Calculated properties

Calculations on the gas-phase dissociation HfCl3(NMe2)⁻ → HfCl2(NMe2) + Cl⁻ with ωB97M-V//ωB97X-D3(BJ) (remark: not checked against measurements) yield a dissociation energy at 0 K of 2.33 eV.
With ωB97M-V//ωB97X-D3(BJ), we obtain for the gas-phase dissociation TeH(NEtMe)⁻ (in loosely held pieces) → TeH⁻ + NEtMe (remark: not checked against measurements) a dissociation energy at 0 K of 0.32 eV.
Calculations on the gas-phase dissociation Ir(EtCp)(CO)⁻ → Ir(EtCp)⁻ + CO with ωB97M-V//ωB97X-D3(BJ) (remark: not checked against measurements) yield a dissociation energy at 0 K of 3.24 eV.
Calculations on Cl atom loss from gas-phase TeCl3⁻ to give TeCl2⁻ with ωB97M-V//ωB97X-D3(BJ) (remark: not checked against measurements) yield a dissociation energy at 0 K of 2.66 eV.